With r2SCAN meta-GGA, we obtain for the (112) surface of Ti3TaN2 in Cmcm a γ_surf of 2.7 J/m².

With r2SCAN+rVV10, we obtain for the (101) surface of Ni5PtZn2 in I4/mmm a γ_surf of 2.0 J/m².

With r2SCAN meta-GGA, we obtain for a (310)-oriented surface of HfTi₂Au₆ in Immm, #71 a γ_surf of 1.3 J/m².

With r2SCAN meta-GGA, we obtain for a (110)-oriented surface of LiScAg₂ in Fm-3m, #225 a γ_surf of 1.0 J/m².

With r2SCAN meta-GGA, we obtain for a (10-11)-oriented surface of C14 Laves phase Mg₂Cu₃Si a γ_surf of 1.5 J/m².

With r2SCAN meta-GGA, we obtain for a (1-11)-oriented surface of AgSc₃₁Se₃₂S₁₆ in P-1, #2 a γ_surf of 0.5 J/m².

Calculations on a (10-11)-oriented surface of CuTiS₂ in R3m, #160 with r2SCAN meta-GGA yield a γ_surf of 0.6 J/m².

With r2SCAN meta-GGA, we obtain for a (211)-oriented surface of RuIr₂Sn₇ in I4/mmm, #139 a γ_surf of 0.9 J/m².

Calculations on a (231)-oriented surface of Pt₅Si₄ in I4/m, #87 with r2SCAN meta-GGA yield a γ_surf of 1.4 J/m².

Calculations on a (100)-oriented surface of Sr₃NiCu₂ in C2/m, #12 (spin-restricted) with r2SCAN meta-GGA yield a γ_surf of 0.3 J/m².

With r2SCAN meta-GGA, we obtain for a (001)-oriented surface of SrNb₂O₃ in I4/mmm, #139 a γ_surf of 0.9 J/m².

Calculations on the (100) surface of MoC in P213 with r2SCAN meta-GGA yield a γ_surf of 1.9 J/m².